First-principles data

InGaZnO4 (amorphous), O atom (bonded to 1 In and 2 Ga; 2.90 Å from the defect) at an O vacancy holding two H (charge +2; as one H on metal and a hydroxyl; the missing O was bonded to 2 In and 1 Ga; nearest metals Ga at 1.8 Å, In at 2.1 Å, In at 3.0 Å, Ga at 3.7 Å and Ga at 3.7 Å) by r2SCAN meta-GGA (remark: such values missed their lab check; a learned potential made the glass) → quadrupole coupling C_Q of ¹⁷O 4.44 MHz, field-gradient asymmetry η 0.19
Si, nearest-neighbor Sn(Si)–Sb(Si) pair, charge +1, atom: Sb with 3 Si at 2.54 Å and 1 Sn at 2.74 Å, part of the defect by r²SCAN ΔSCF (remark: such values missed their lab check, which had only other elements; one k-point can split like atoms by about 0.3 eV) → core-level Sb 3d binding-energy shift (relative to Sb on Si's site at charge +1) -0.15 eV, initial-state part of the Sb 3d shift (relative to Sb on Si's site at charge +1) -0.13 eV, final-state (screening) part of the Sb 3d shift (relative to Sb on Si's site at charge +1) -0.02 eV
ZrO2 in the polar orthorhombic Pca2_1 structure with Al replacing 12.5% and Ti replacing 6.25% of the cations, charge-balanced by vacancies on 3.12% of the O sites, stress-free, one quasi-random Zr26Al4Ti2O62 cell by DFT (PBEsol) (remark: not checked against measurements) → mean optical permittivity 5.29
the gas-phase dissociation AsCl2(NCO)⁻ → AsCl(NCO)⁻ + Cl by ωB97M-V//ωB97X-D3(BJ) (remark: not checked against measurements) → dissociation energy at 0 K 3.21 eV
gas-phase dissociation dmap⁺ (rearranged) → (CH3)2NCH2CHCH3 + O⁺, parent molecule: 1-dimethylamino-2-propoxyl radical by ωB97M-V//ωB97X-D3(BJ) (remark: not checked against measurements; unsure, as CCSD(T) disagrees) → dissociation energy at 0 K 13.09 eV
gaseous Zr(iPr)(OMe)3, name: isopropyltrimethoxozirconium by ωB97M-V//ωB97X-D3(BJ) → change in the cation's energy on relaxing from the neutral's geometry -0.81 eV
polar orthorhombic Hf0.5Zr0.5O2 (space group Pca2_1) with 6.25% of the cations replaced by Y and 6.25% by Ta, stress-free, one quasi-random Hf14Zr14Y2Ta2O64 cell by r2SCAN meta-GGA (remark: not checked against measurements) → Hill bulk modulus 207 GPa, Hill shear modulus 108 GPa
NH2⁺ formation by elimination of neutral GaH from gas-phase GaH(NH2)⁺ by ωB97M-V//ωB97X-D3(BJ) (remark: not checked against measurements) → dissociation energy at 0 K 6.47 eV
gas-phase dissociation Ta(OEt)2 → Ta(OEt) + OEt by B2GP-PLYP-D3(BJ)//ωB97X-D3(BJ) (remark: not checked against measurements; a ground state's spin is unsure; spin-contaminated; a structure keeps a stray imaginary mode) → bond dissociation energy at 0 K 5.64 eV
La-doped polar orthorhombic (Pca2_1) ZrO2 with La on 6.25% of cation sites, compensating vacancies on 1.56% and uncompensated vacancies on 3.12% of the O sites, stress-free, one quasi-random Zr30La2O61 cell, single domain, axis 1 the long one and 3 along the polarization as counted from fluorite by r²SCAN+rVV10 (remark: the gap is narrow, which makes responses unsure) → clamped-ion piezoelectric constant e33 0.58 C/m², internal-strain part of the piezoelectric constant e33 -2.45 C/m², clamped-ion elastic constant C33 393 GPa
AlN in the flat-layer P6_3/mmc-type hexagonal structure (planarity imposed), with Mg on 16.7% and Ta on 8.33% of cation sites, clamped to the wurtzite phase's (0001) plane at 0% biaxial strain, one quasi-random Al36Mg8Ta4N48 cell by DFT (PBEsol) (remark: not checked against measurements) → energy relative to the wurtzite film 282.5 meV per formula unit
gas-phase reaction Ge(NCO)4 → Ge(NCO)3 + NCO by a collision-limit estimate on ωB97M-V//PBE0-D3(BJ) (remark: not checked against measurements) → log10 of an upper bound on the high-pressure rate constant in s⁻¹ (200 °C) -24.3, log10 of an upper bound on the high-pressure rate constant in s⁻¹ (300 °C) -16.6, log10 of an upper bound on the high-pressure rate constant in s⁻¹ (400 °C) -11.2